DFT results

| Crystal | Case | Functional | Remark | ⁶⁷Zn quadrupolar coupling constant C_Q [MHz] |
|---|---|---|---|---|
| InGaZnO$_{4}$ (amorphous) | Zn atom (bonded to 4 O at 1.91 to 2.18 Å), defect-free, melt-quenched sample 5 | r2SCAN with semicore states | such values missed their lab check; a learned potential made the glass | 44.6 |